formula; system; theory; remark; result
the aqueous cleavage of the Al-O bond of Al(OH)2(H2O)-OSi(OH)3 (a cluster model of a silicate of Al) by F⁻; 3 further explicit waters, etchant at 1 mol/L, a path on which the metal first binds the new group; ωB97M-V/SMD//B3LYP-D4; "this method missed its lab check; the metal has fewer neighbors than in many solids, so may react far more easily than its film; the metal may hold too few waters; ωB97M-V's barriers on metals are below measured ones; forms with a further bridge, which can be much lower, were left out"; "largest free energy barrier at 25 °C measured from the reactants or any preceding minimum 67.6 kJ mol⁻¹; log10 of the Eyring rate constant per bond (s⁻¹) at 25 °C and 1 M etchant 1.0"
InGaZnO4 in a low-density amorphous state at 5.53 g/cm³; O atom (bonded to 2 Ga and 1 Zn at 1.84 to 1.98 Å), defect-free quenched configuration #4; r2SCAN with semicore states; "such values missed their lab check; a learned potential made the glass"; NQCC C_Q for ¹⁷O 4.93 MHz
the reaction MoBr* + H* → Mo* + HBr* on Si-terminated Mo3Si(110); -; r2SCAN+rVV10//rev-vdW-DF2; this method puts whole depositions too far uphill; reaction energy with each species adsorbed separately 1.97 eV
wurtzite Ga0.75Sc0.25N alloyed with Y at 2.08% of the cation sites; no applied stress, one SQS realization with cell contents Ga35Sc12YN48; LDA; not checked against measurements; k_t² 8.5 %
H-covered 4H-SiC(11-20); reaction SiH2(g) + H* → SiH3* (insertion in a surface bond) at a surface Si atom, 1.07 nm² cell; HSE06-D3(BJ)//r2SCAN+rVV10; not checked against measurements; "Ea from the adsorbed state 0.09 eV; reverse activation energy 1.66 eV"
a-In–Ga–Zn–O with cation ratio In:Ga:Zn = 3:1:1; "Ga atom (bonded to 4 O; 3.78 Å from the defect) at interstitial H (charge -1; as H on metal; nearest metals In at 1.8 Å, Zn at 1.9 Å, Ga at 2.7 Å, In at 2.9 Å and In at 3.3 Å)"; HSE06 on r2SCAN geometries; "such values missed their lab check; a learned potential made the glass; usually not the lowest form at this charge"; ⁷¹Ga quadrupolar coupling constant C_Q -13.5 MHz
gaseous Zr(CF3)(OMe)2; name: dimethoxo(trifluoromethyl)zirconium; ωB97M-V//ωB97X-D3(BJ); not checked against measurements; IE_ad (rearranged cation structure) 5.13 eV
bare Mo(110) versus amorphous Si3N4 with 4.3 NH2 and 4.3 NH per nm²; "initial uptake of MoCl5 after the inhibitor trimethoxy(phenyl)silane (100 Pa; a layer with a one-molecule gap in each cell wherever it stays), precursor at 10 Pa"; transition-state theory on rev-vdW-DF2//r2SCAN+rVV10 (no better than guessing on published processes); "this method missed its lab check on sticking probabilities; first steps on ideal surfaces, not a film's selectivity; one patch of a glass that a learned potential made; the limits are for a further step that takes 1 s or no time; the slab has a lower form; this approach missed its lab check on selectivity; uptake on Mo(110) may be too high; uptake on Si3N4 may be too high"; "log10 uptake-rate ratio, Mo(110) over Si3N4, at 550 °C (lower bound) 0.4; upper limit of log10(R_Mo(110)/R_Si3N4) for uptake at 550 °C 1.4"